Relaxed structures from a DFT study of Pb at the Σ3 (111)[1-10] symmetric tilt grain boundary in fcc Cu

They can include metastable forms and reference structures, such as a clean host or a free molecule. Learned potentials proposed many of the starting structures, and made any amorphous part.

A periodic cell (143 Cu and 1 Pb atoms), relaxed in r2SCAN with the first 12 atoms held:
144
Lattice="7.5851 -4.3793 0 7.5851 4.3793 0 0 0 24.7719" pbc="T T T"
Cu 5.057 -2.19 0
Cu 7.585 -2.19 0
Cu 10.113 -2.19 0
Cu 1.264 0 0
Cu 3.793 0 0
Cu 6.321 0 0
Cu 8.849 0 0
Cu 11.378 0 0
Cu 13.906 0 0
Cu 5.057 2.19 0
Cu 7.585 2.19 0
Cu 10.113 2.19 0
Cu 6.313 -2.915 2.057
Cu 8.844 -2.916 2.055
Cu 2.522 -0.726 2.055
Cu 5.05 -0.725 2.058
Cu 7.579 -0.727 2.058
Cu 10.109 -0.727 2.059
Cu 12.636 -0.726 2.059
Cu 3.789 1.464 2.058
Cu 6.317 1.463 2.059
Cu 8.844 1.461 2.058
Cu 11.37 1.463 2.058
Cu 7.579 3.653 2.055
Cu 7.572 -3.642 4.104
Cu 3.779 -1.452 4.109
Cu 6.307 -1.451 4.112
Cu 8.838 -1.455 4.109
Cu 11.369 -1.452 4.114
Cu 2.518 0.738 4.104
Cu 5.048 0.739 4.114
Cu 7.575 0.734 4.114
Cu 10.102 0.734 4.114
Cu 12.628 0.738 4.112
Cu 6.312 2.927 4.109
Cu 8.838 2.925 4.104
Cu 1.247 0.01 6.148
Cu 5.03 -2.174 6.167
Cu 7.565 -2.18 6.159
Cu 10.101 -2.18 6.16
Cu 3.777 0.013 6.16
Cu 6.305 0.01 6.176
Cu 8.833 -0.001 6.168
Cu 11.361 0.01 6.176
Cu 13.888 0.013 6.159
Cu 5.05 2.205 6.168
Cu 7.571 2.196 6.16
Cu 10.094 2.197 6.16
Cu 6.278 -2.894 8.203
Cu 8.829 -2.905 8.2
Cu 2.509 -0.718 8.2
Cu 5.028 -0.709 8.232
Cu 7.561 -0.729 8.233
Cu 10.097 -0.73 8.233
Cu 12.63 -0.708 8.233
Cu 8.829 1.445 8.204
Cu 3.796 1.485 8.204
Cu 6.313 1.475 8.233
Cu 11.345 1.475 8.232
Cu 7.563 3.661 8.199
Cu 7.504 -3.602 10.199
Cu 2.559 0.778 10.2
Cu 8.824 2.87 10.2
Cu 8.824 -1.452 10.297
Cu 3.76 -1.44 10.296
Cu 6.274 -1.436 10.293
Cu 11.374 -1.435 10.293
Cu 7.562 0.722 10.293
Cu 10.087 0.722 10.293
Cu 5.051 0.757 10.293
Cu 12.598 0.759 10.293
Cu 6.302 2.938 10.297
Cu 5.018 -2.167 12.386
Cu 7.494 -2.089 12.386
Cu 10.145 -2.087 12.387
Pb 1.235 0.017 12.386
Cu 3.866 0.029 12.386
Cu 6.291 0.017 12.386
Cu 8.819 0.008 12.386
Cu 11.349 0.018 12.386
Cu 13.774 0.029 12.386
Cu 7.513 2.112 12.387
Cu 10.126 2.112 12.386
Cu 5.035 2.212 12.386
Cu 8.825 -1.454 14.475
Cu 3.762 -1.442 14.475
Cu 6.274 -1.436 14.48
Cu 11.375 -1.435 14.479
Cu 7.562 0.721 14.479
Cu 10.087 0.721 14.48
Cu 5.052 0.758 14.48
Cu 12.598 0.759 14.48
Cu 6.304 2.939 14.476
Cu 7.505 -3.603 14.574
Cu 2.561 0.776 14.572
Cu 8.826 2.869 14.572
Cu 5.028 -0.708 16.539
Cu 7.561 -0.73 16.539
Cu 10.097 -0.731 16.539
Cu 12.63 -0.708 16.539
Cu 6.314 1.475 16.539
Cu 11.345 1.474 16.539
Cu 6.279 -2.895 16.569
Cu 8.83 -2.906 16.573
Cu 2.51 -0.719 16.572
Cu 8.829 1.444 16.568
Cu 3.796 1.486 16.568
Cu 7.565 3.66 16.573
Cu 5.03 -2.174 18.605
Cu 7.566 -2.181 18.613
Cu 10.101 -2.18 18.613
Cu 1.248 0.009 18.624
Cu 3.777 0.014 18.612
Cu 6.304 0.01 18.596
Cu 8.832 -0.001 18.605
Cu 11.361 0.01 18.596
Cu 13.889 0.012 18.613
Cu 5.05 2.205 18.605
Cu 7.571 2.196 18.613
Cu 10.094 2.196 18.612
Cu 7.572 -3.642 20.668
Cu 3.778 -1.451 20.663
Cu 6.306 -1.451 20.659
Cu 8.838 -1.454 20.664
Cu 11.368 -1.451 20.659
Cu 2.518 0.738 20.668
Cu 5.047 0.739 20.658
Cu 7.573 0.734 20.659
Cu 10.101 0.734 20.658
Cu 12.627 0.739 20.659
Cu 6.311 2.927 20.664
Cu 8.837 2.925 20.668
Cu 6.313 -2.915 22.714
Cu 8.843 -2.916 22.717
Cu 2.522 -0.726 22.717
Cu 5.05 -0.725 22.713
Cu 7.579 -0.727 22.714
Cu 10.108 -0.727 22.714
Cu 12.636 -0.726 22.714
Cu 3.788 1.465 22.714
Cu 6.315 1.463 22.714
Cu 8.842 1.461 22.714
Cu 11.369 1.464 22.713
Cu 7.579 3.653 22.717

A periodic cell (143 Cu and 1 Pb atoms), relaxed in r2SCAN with the first 12 atoms held:
144
Lattice="7.5851 -4.3793 0 7.5851 4.3793 0 0 0 24.7719" pbc="T T T"
Cu 5.057 -2.19 0
Cu 7.585 -2.19 0
Cu 10.113 -2.19 0
Cu 1.264 0 0
Cu 3.793 0 0
Cu 6.321 0 0
Cu 8.849 0 0
Cu 11.378 0 0
Cu 13.906 0 0
Cu 5.057 2.19 0
Cu 7.585 2.19 0
Cu 10.113 2.19 0
Cu 6.313 -2.915 2.06
Cu 8.842 -2.915 2.053
Cu 2.523 -0.728 2.054
Cu 5.049 -0.726 2.056
Cu 7.577 -0.725 2.06
Cu 10.108 -0.729 2.056
Cu 12.639 -0.726 2.061
Cu 3.788 1.464 2.053
Cu 6.318 1.465 2.061
Cu 8.844 1.46 2.061
Cu 11.372 1.46 2.061
Cu 7.581 3.653 2.056
Cu 7.571 -3.639 4.106
Cu 3.778 -1.455 4.106
Cu 8.833 -1.453 4.106
Cu 11.369 -1.453 4.106
Cu 6.298 -1.447 4.113
Cu 2.515 0.737 4.096
Cu 5.045 0.74 4.106
Cu 7.573 0.737 4.122
Cu 10.102 0.725 4.114
Cu 12.63 0.737 4.122
Cu 6.319 2.932 4.114
Cu 8.839 2.923 4.107
Cu 10.096 -2.177 6.146
Cu 1.244 0.009 6.146
Cu 3.776 0.009 6.145
Cu 5.027 -2.178 6.179
Cu 7.544 -2.166 6.15
Cu 6.296 0.019 6.179
Cu 8.827 -0.001 6.18
Cu 11.365 -0.002 6.18
Cu 13.896 0.019 6.18
Cu 5.063 2.213 6.15
Cu 7.581 2.201 6.18
Cu 10.096 2.172 6.15
Cu 8.772 -2.875 8.145
Cu 2.508 -0.784 8.146
Cu 3.829 1.504 8.146
Cu 6.282 -2.895 8.242
Cu 5.031 -0.715 8.242
Cu 7.544 -0.71 8.242
Cu 10.093 -0.724 8.243
Cu 12.642 -0.709 8.242
Cu 8.831 1.449 8.242
Cu 11.357 1.448 8.242
Cu 6.32 1.483 8.242
Cu 7.57 3.664 8.243
Cu 7.457 -3.633 10.329
Cu 3.817 -1.536 10.329
Cu 6.294 -1.444 10.331
Cu 8.77 -1.358 10.329
Cu 11.406 -1.357 10.33
Pb 2.504 0.743 10.328
Cu 5.135 0.746 10.329
Cu 7.56 0.743 10.33
Cu 10.088 0.742 10.331
Cu 12.617 0.744 10.33
Cu 8.774 2.843 10.33
Cu 6.298 2.935 10.331
Cu 5.043 -2.183 12.423
Cu 7.557 -2.174 12.426
Cu 6.308 0.007 12.423
Cu 8.817 0.035 12.423
Cu 11.349 0.036 12.423
Cu 13.859 0.009 12.423
Cu 5.026 2.205 12.425
Cu 7.539 2.196 12.423
Cu 10.084 2.208 12.425
Cu 10.084 -2.109 12.511
Cu 1.179 -0.016 12.511
Cu 3.819 -0.016 12.512
Cu 7.549 -3.627 14.509
Cu 3.766 -1.462 14.508
Cu 6.289 -1.442 14.494
Cu 8.811 -1.44 14.509
Cu 11.367 -1.44 14.508
Cu 2.504 0.744 14.514
Cu 7.561 0.744 14.495
Cu 10.088 0.734 14.494
Cu 12.617 0.743 14.495
Cu 5.045 0.753 14.508
Cu 6.304 2.938 14.494
Cu 8.827 2.918 14.508
Cu 6.299 -2.905 16.554
Cu 8.83 -2.909 16.559
Cu 2.51 -0.722 16.559
Cu 5.035 -0.718 16.555
Cu 7.561 -0.718 16.554
Cu 10.095 -0.723 16.555
Cu 12.628 -0.718 16.554
Cu 3.776 1.471 16.559
Cu 6.306 1.475 16.554
Cu 8.832 1.465 16.554
Cu 11.357 1.465 16.554
Cu 7.57 3.661 16.555
Cu 5.039 -2.181 18.608
Cu 7.569 -2.181 18.61
Cu 10.098 -2.182 18.611
Cu 1.25 0.009 18.611
Cu 3.776 0.009 18.611
Cu 6.305 0.01 18.608
Cu 8.834 0.008 18.608
Cu 11.362 0.007 18.607
Cu 13.892 0.009 18.608
Cu 5.042 2.2 18.61
Cu 7.571 2.199 18.607
Cu 10.097 2.197 18.61
Cu 7.573 -3.643 20.663
Cu 3.78 -1.453 20.663
Cu 6.308 -1.452 20.662
Cu 8.837 -1.453 20.663
Cu 11.365 -1.452 20.663
Cu 2.516 0.737 20.665
Cu 5.044 0.737 20.663
Cu 7.573 0.738 20.661
Cu 10.101 0.737 20.662
Cu 12.629 0.736 20.661
Cu 6.309 2.926 20.662
Cu 8.836 2.926 20.663
Cu 6.314 -2.917 22.714
Cu 8.842 -2.915 22.715
Cu 2.521 -0.726 22.715
Cu 5.049 -0.726 22.715
Cu 7.579 -0.726 22.714
Cu 10.107 -0.726 22.715
Cu 12.635 -0.726 22.715
Cu 3.786 1.464 22.715
Cu 6.314 1.464 22.714
Cu 8.843 1.464 22.715
Cu 11.37 1.463 22.714
Cu 7.578 3.653 22.715

A slab (143 Cu and 1 Pb atoms), relaxed in r2SCAN with the first 12 atoms held:
144
Lattice="7.5851 -4.3793 0 7.5851 4.3793 0 0 0 35.64" pbc="T T F"
Cu 5.057 -2.19 18.85
Cu 7.586 -2.19 18.85
Cu 10.114 -2.19 18.85
Cu 1.265 0 18.85
Cu 3.793 0 18.85
Cu 6.322 0 18.85
Cu 8.85 0 18.85
Cu 11.378 0 18.85
Cu 13.907 0 18.85
Cu 5.057 2.189 18.85
Cu 7.586 2.189 18.85
Cu 10.114 2.189 18.85
Pb 1.264 -0.001 5.535
Cu 5.058 -2.192 6.491
Cu 7.564 -2.154 6.479
Cu 10.133 -2.155 6.481
Cu 3.834 -0.002 6.48
Cu 6.321 -0.001 6.492
Cu 8.849 0 6.492
Cu 11.377 -0.002 6.492
Cu 13.863 -0.002 6.479
Cu 5.055 2.188 6.492
Cu 7.563 2.153 6.482
Cu 10.135 2.152 6.48
Cu 7.601 -3.66 8.501
Cu 3.784 -1.456 8.526
Cu 6.321 -1.463 8.531
Cu 8.849 -1.471 8.525
Cu 11.377 -1.463 8.53
Cu 2.514 0.719 8.503
Cu 5.055 0.73 8.531
Cu 7.586 0.729 8.53
Cu 10.111 0.729 8.531
Cu 12.643 0.73 8.531
Cu 6.329 2.923 8.525
Cu 8.85 2.936 8.502
Cu 6.33 -2.926 10.577
Cu 8.852 -2.925 10.582
Cu 2.53 -0.732 10.583
Cu 5.06 -0.733 10.583
Cu 7.59 -0.733 10.584
Cu 10.116 -0.734 10.584
Cu 12.645 -0.734 10.584
Cu 3.791 1.454 10.579
Cu 6.325 1.458 10.584
Cu 8.853 1.463 10.579
Cu 11.38 1.457 10.583
Cu 7.59 3.648 10.582
Cu 5.058 -2.191 12.644
Cu 7.585 -2.191 12.649
Cu 10.112 -2.191 12.649
Cu 3.791 -0.001 12.65
Cu 6.32 -0.001 12.646
Cu 8.849 0.002 12.644
Cu 11.377 0 12.646
Cu 13.906 -0.001 12.649
Cu 5.054 2.188 12.644
Cu 7.585 2.19 12.649
Cu 1.263 0 12.65
Cu 10.113 2.191 12.65
Cu 7.584 -3.649 14.717
Cu 3.793 -1.46 14.715
Cu 6.319 -1.458 14.713
Cu 8.848 -1.458 14.714
Cu 11.377 -1.46 14.713
Cu 2.528 0.731 14.717
Cu 5.057 0.731 14.713
Cu 7.584 0.73 14.713
Cu 10.112 0.728 14.713
Cu 12.639 0.73 14.714
Cu 6.318 2.919 14.714
Cu 8.848 2.919 14.717
Cu 6.317 -2.918 16.778
Cu 8.847 -2.918 16.779
Cu 2.526 -0.729 16.779
Cu 5.054 -0.728 16.779
Cu 7.582 -0.729 16.779
Cu 10.112 -0.729 16.78
Cu 12.64 -0.728 16.78
Cu 3.792 1.462 16.779
Cu 6.32 1.46 16.78
Cu 8.847 1.459 16.779
Cu 11.375 1.461 16.779
Cu 7.582 3.65 16.779
Cu 6.322 -2.92 20.92
Cu 8.851 -2.92 20.919
Cu 2.53 -0.731 20.919
Cu 5.058 -0.73 20.92
Cu 7.587 -0.731 20.92
Cu 10.115 -0.731 20.921
Cu 12.644 -0.731 20.92
Cu 3.795 1.46 20.921
Cu 6.322 1.459 20.921
Cu 8.851 1.458 20.921
Cu 11.379 1.459 20.92
Cu 7.587 3.648 20.919
Cu 7.587 -3.65 22.985
Cu 3.794 -1.46 22.986
Cu 6.323 -1.46 22.986
Cu 8.851 -1.461 22.985
Cu 11.38 -1.46 22.986
Cu 2.53 0.729 22.985
Cu 5.059 0.729 22.986
Cu 7.587 0.729 22.986
Cu 10.116 0.729 22.986
Cu 12.643 0.729 22.986
Cu 6.323 2.919 22.985
Cu 8.851 2.919 22.985
Cu 5.057 -2.19 25.051
Cu 7.586 -2.19 25.051
Cu 10.114 -2.19 25.051
Cu 1.265 0 25.051
Cu 3.794 0 25.051
Cu 6.322 0 25.052
Cu 8.85 0 25.05
Cu 11.378 0 25.052
Cu 13.907 0 25.051
Cu 5.058 2.19 25.05
Cu 7.586 2.19 25.051
Cu 10.114 2.189 25.051
Cu 6.32 -2.918 27.111
Cu 8.848 -2.919 27.111
Cu 2.527 -0.729 27.111
Cu 5.055 -0.729 27.11
Cu 7.584 -0.729 27.11
Cu 10.112 -0.729 27.11
Cu 12.641 -0.729 27.11
Cu 3.791 1.461 27.11
Cu 6.319 1.461 27.11
Cu 8.848 1.461 27.11
Cu 11.377 1.461 27.11
Cu 7.584 3.651 27.111
Cu 7.586 -3.65 29.154
Cu 3.794 -1.46 29.153
Cu 6.322 -1.46 29.153
Cu 8.85 -1.46 29.153
Cu 11.379 -1.459 29.152
Cu 2.529 0.73 29.153
Cu 5.058 0.73 29.152
Cu 7.586 0.73 29.152
Cu 10.115 0.73 29.152
Cu 12.643 0.73 29.153
Cu 6.322 2.92 29.153
Cu 8.85 2.92 29.153

A slab (144 Cu and 1 Pb atoms), relaxed in r2SCAN with the first 12 atoms held:
145
Lattice="7.5851 -4.3793 0 7.5851 4.3793 0 0 0 35.64" pbc="T T F"
Cu 5.057 -2.19 18.85
Cu 7.586 -2.19 18.85
Cu 10.114 -2.19 18.85
Cu 1.265 0 18.85
Cu 3.793 0 18.85
Cu 6.322 0 18.85
Cu 8.85 0 18.85
Cu 11.378 0 18.85
Cu 13.907 0 18.85
Cu 5.057 2.189 18.85
Cu 7.586 2.189 18.85
Cu 10.114 2.189 18.85
Cu 5.055 -2.189 6.48
Cu 7.584 -2.189 6.481
Cu 10.112 -2.189 6.482
Cu 1.263 0.001 6.48
Cu 3.791 0 6.481
Cu 6.319 0 6.482
Cu 8.848 0.001 6.481
Cu 11.376 0.001 6.482
Cu 13.905 0.001 6.481
Cu 5.055 2.19 6.481
Cu 7.584 2.19 6.482
Cu 10.112 2.19 6.481
Cu 7.583 -3.648 8.523
Cu 3.79 -1.459 8.524
Cu 6.318 -1.459 8.524
Cu 8.846 -1.458 8.524
Cu 11.375 -1.458 8.524
Cu 2.525 0.731 8.524
Cu 5.054 0.731 8.524
Cu 7.582 0.731 8.524
Cu 10.111 0.731 8.524
Cu 12.639 0.731 8.523
Cu 6.318 2.921 8.524
Cu 8.847 2.921 8.523
Cu 6.321 -2.92 10.582
Cu 8.849 -2.92 10.583
Cu 2.529 -0.73 10.582
Cu 5.057 -0.73 10.582
Cu 7.585 -0.73 10.583
Cu 10.114 -0.73 10.583
Cu 12.642 -0.73 10.583
Cu 3.792 1.459 10.583
Cu 6.321 1.459 10.583
Cu 8.849 1.46 10.583
Cu 11.378 1.459 10.582
Cu 7.585 3.649 10.583
Cu 5.056 -2.19 12.647
Cu 7.585 -2.19 12.648
Cu 10.113 -2.189 12.648
Cu 1.264 0 12.648
Cu 3.792 0 12.648
Cu 6.32 0 12.65
Cu 8.849 0 12.647
Cu 11.377 0 12.649
Cu 13.906 0 12.648
Cu 5.056 2.19 12.647
Cu 7.584 2.19 12.648
Cu 10.113 2.19 12.648
Cu 7.584 -3.649 14.715
Cu 3.791 -1.459 14.715
Cu 6.319 -1.459 14.715
Cu 8.848 -1.458 14.715
Cu 11.376 -1.459 14.715
Cu 2.527 0.731 14.714
Cu 5.054 0.732 14.715
Cu 7.584 0.731 14.715
Cu 10.111 0.731 14.715
Cu 12.64 0.731 14.715
Cu 6.319 2.92 14.715
Cu 8.847 2.92 14.714
Cu 6.319 -2.918 16.78
Cu 8.847 -2.918 16.778
Cu 2.526 -0.728 16.778
Cu 5.054 -0.728 16.779
Cu 7.583 -0.728 16.78
Cu 10.111 -0.728 16.78
Cu 12.639 -0.729 16.78
Cu 3.79 1.461 16.781
Cu 6.318 1.461 16.78
Cu 8.847 1.462 16.78
Cu 11.375 1.461 16.779
Cu 7.582 3.651 16.779
Cu 6.322 -2.92 20.919
Cu 8.851 -2.921 20.919
Cu 2.529 -0.73 20.919
Cu 5.058 -0.731 20.921
Cu 7.587 -0.73 20.922
Cu 10.114 -0.73 20.921
Cu 12.643 -0.731 20.921
Cu 3.795 1.46 20.919
Cu 6.322 1.461 20.921
Cu 8.851 1.459 20.919
Cu 11.38 1.459 20.921
Cu 7.588 3.649 20.919
Cu 7.585 -3.649 22.985
Cu 3.791 -1.458 22.984
Cu 6.321 -1.46 22.987
Cu 8.851 -1.463 22.985
Cu 11.38 -1.46 22.987
Cu 2.532 0.731 22.985
Cu 5.059 0.73 22.987
Cu 7.587 0.729 22.987
Cu 10.115 0.729 22.987
Cu 12.643 0.731 22.987
Cu 6.325 2.921 22.985
Cu 8.851 2.917 22.985
Cu 5.051 -2.186 25.05
Cu 1.267 -0.001 25.037
Cu 8.852 -0.009 25.049
Cu 5.067 2.193 25.049
Cu 7.584 -2.188 25.051
Cu 10.12 -2.188 25.05
Cu 3.799 0.002 25.051
Cu 6.324 -0.001 25.062
Cu 11.38 -0.001 25.062
Cu 13.904 0.002 25.051
Cu 7.587 2.185 25.05
Cu 10.116 2.184 25.051
Cu 6.31 -2.912 27.098
Cu 8.85 -2.922 27.096
Cu 2.525 -0.727 27.096
Cu 5.048 -0.727 27.126
Cu 7.587 -0.737 27.127
Cu 10.111 -0.736 27.127
Cu 12.65 -0.727 27.127
Cu 8.848 1.449 27.098
Cu 3.803 1.467 27.098
Cu 6.326 1.467 27.127
Cu 11.371 1.467 27.126
Cu 7.588 3.652 27.096
Cu 7.545 -3.625 29.136
Cu 2.569 0.753 29.138
Cu 8.851 2.874 29.138
Cu 6.306 -1.454 29.166
Cu 8.851 -1.481 29.195
Cu 11.394 -1.455 29.166
Cu 3.776 -1.449 29.195
Cu 5.07 0.741 29.166
Cu 7.59 0.715 29.166
Cu 10.111 0.714 29.166
Cu 12.63 0.741 29.166
Cu 6.34 2.93 29.195
Pb 1.263 0.001 31.343

A slab (144 Cu and 1 Pb atoms), relaxed in r2SCAN with the first 12 atoms held:
145
Lattice="7.5851 -4.3793 0 7.5851 4.3793 0 0 0 35.64" pbc="T T F"
Cu 5.057 -2.19 18.85
Cu 7.586 -2.19 18.85
Cu 10.114 -2.19 18.85
Cu 1.265 0 18.85
Cu 3.793 0 18.85
Cu 6.322 0 18.85
Cu 8.85 0 18.85
Cu 11.378 0 18.85
Cu 13.907 0 18.85
Cu 5.057 2.189 18.85
Cu 7.586 2.189 18.85
Cu 10.114 2.189 18.85
Cu 5.061 -2.194 6.48
Cu 7.589 -2.194 6.479
Cu 10.118 -2.194 6.479
Cu 1.268 -0.004 6.48
Cu 3.797 -0.004 6.479
Cu 6.325 -0.004 6.48
Cu 8.853 -0.004 6.48
Cu 11.382 -0.004 6.481
Cu 13.91 -0.004 6.48
Cu 5.061 2.185 6.48
Cu 7.589 2.185 6.481
Cu 10.118 2.186 6.481
Cu 7.588 -3.653 8.523
Cu 3.795 -1.463 8.522
Cu 6.324 -1.463 8.523
Cu 8.852 -1.464 8.523
Cu 11.38 -1.463 8.523
Cu 2.531 0.727 8.523
Cu 5.059 0.726 8.523
Cu 7.588 0.726 8.523
Cu 10.116 0.727 8.523
Cu 12.645 0.727 8.523
Cu 6.324 2.916 8.523
Cu 8.852 2.917 8.523
Cu 6.326 -2.924 10.582
Cu 8.854 -2.924 10.583
Cu 2.533 -0.734 10.582
Cu 5.062 -0.734 10.582
Cu 7.59 -0.734 10.581
Cu 10.119 -0.735 10.582
Cu 12.647 -0.734 10.582
Cu 3.798 1.455 10.582
Cu 6.326 1.455 10.582
Cu 8.854 1.455 10.582
Cu 11.383 1.455 10.581
Cu 7.59 3.645 10.582
Cu 5.06 -2.193 12.647
Cu 7.588 -2.193 12.648
Cu 10.117 -2.193 12.648
Cu 1.268 -0.003 12.648
Cu 3.796 -0.003 12.647
Cu 6.325 -0.003 12.648
Cu 8.853 -0.003 12.647
Cu 11.381 -0.003 12.647
Cu 13.909 -0.003 12.647
Cu 5.06 2.186 12.647
Cu 7.588 2.187 12.648
Cu 10.117 2.187 12.648
Cu 7.586 -3.651 14.714
Cu 3.793 -1.461 14.714
Cu 6.322 -1.461 14.715
Cu 8.851 -1.461 14.714
Cu 11.38 -1.46 14.714
Cu 2.529 0.729 14.714
Cu 5.058 0.729 14.714
Cu 7.587 0.729 14.714
Cu 10.114 0.729 14.714
Cu 12.643 0.728 14.714
Cu 6.322 2.919 14.714
Cu 8.85 2.918 14.714
Cu 6.32 -2.919 16.779
Cu 8.848 -2.919 16.778
Cu 2.527 -0.729 16.779
Cu 5.055 -0.729 16.78
Cu 7.584 -0.729 16.779
Cu 10.113 -0.73 16.779
Cu 12.641 -0.73 16.781
Cu 3.791 1.461 16.779
Cu 6.32 1.461 16.778
Cu 8.849 1.46 16.781
Cu 11.377 1.46 16.778
Cu 7.584 3.65 16.78
Cu 6.324 -2.919 20.919
Cu 8.852 -2.92 20.922
Cu 2.529 -0.73 20.919
Cu 5.059 -0.729 20.919
Cu 7.587 -0.731 20.919
Cu 10.116 -0.731 20.919
Cu 12.645 -0.729 20.92
Cu 3.794 1.461 20.919
Cu 6.324 1.46 20.921
Cu 8.852 1.459 20.92
Cu 11.38 1.459 20.921
Cu 7.589 3.649 20.919
Cu 7.588 -3.649 22.984
Cu 3.793 -1.458 22.984
Cu 6.321 -1.458 22.986
Cu 8.852 -1.458 22.984
Cu 11.384 -1.458 22.987
Cu 2.533 0.73 22.984
Cu 5.058 0.732 22.983
Cu 7.587 0.727 22.985
Cu 10.118 0.727 22.984
Cu 12.648 0.733 22.985
Cu 6.327 2.921 22.985
Cu 8.853 2.917 22.987
Cu 7.585 -2.187 25.041
Cu 10.122 -2.187 25.04
Cu 1.269 -0.005 25.041
Cu 5.055 -2.186 25.054
Cu 3.798 0 25.051
Cu 6.319 0.005 25.053
Cu 8.854 0.002 25.05
Cu 11.389 0.004 25.052
Cu 13.91 0 25.051
Cu 5.068 2.193 25.053
Cu 7.59 2.183 25.053
Cu 10.119 2.182 25.052
Cu 6.321 -2.915 27.101
Cu 8.851 -2.916 27.081
Cu 2.529 -0.732 27.099
Cu 5.061 -0.728 27.125
Cu 7.584 -0.726 27.099
Cu 10.119 -0.726 27.1
Cu 12.642 -0.728 27.126
Cu 3.798 1.466 27.099
Cu 6.323 1.462 27.123
Cu 8.851 1.464 27.127
Cu 11.38 1.462 27.123
Cu 7.588 3.648 27.101
Cu 7.556 -3.666 29.14
Cu 8.852 -1.42 29.138
Cu 2.567 0.71 29.133
Cu 3.803 -1.463 29.164
Cu 6.335 -1.464 29.185
Cu 11.369 -1.465 29.187
Cu 5.067 0.729 29.164
Cu 7.588 0.74 29.164
Cu 10.118 0.739 29.165
Cu 12.638 0.728 29.164
Cu 6.318 2.917 29.165
Cu 8.853 2.934 29.186
Pb 8.867 -2.913 31.35
